DFT results

[r2SCAN+U] triclinic Cu2CoFe3P6O24 in P1: plasma frequency = 0.51 eV, rms Fermi velocity = 0.79 ×10⁵ m/s, resistivity times mean free path = 163 ×10⁻¹⁶ Ω m², lowest plasma frequency = 0.31 eV, highest plasma frequency = 0.65 eV, resistivity times mean free path along best axis = 109 ×10⁻¹⁶ Ω m²
[DFT (r2SCAN)] SrCu5 in F-43m: plasma frequency = 4.47 eV, rms Fermi velocity = 4.82 ×10⁵ m/s, resistivity times mean free path = 14.3 ×10⁻¹⁶ Ω m²